Computed values

| Formula | Case | Method | Remark | Binding energy (positive if bound) relative to 2 separate atoms of interstitial H 5.3 Å into the amorphous Al2O3 (Fermi level at mid-gap of β-Ga2O3) [eV] |
|---|---|---|---|---|
| an O vacancy with added 2 H near the interface of amorphous Al2O3 on β-Ga2O3(-201) | 1.1 Å into the amorphous Al2O3 from interface 1 | r²SCAN | one site in one model; a lower structure may be missing; includes a wider rearrangement of the stack; not checked against measurements | -2.53 |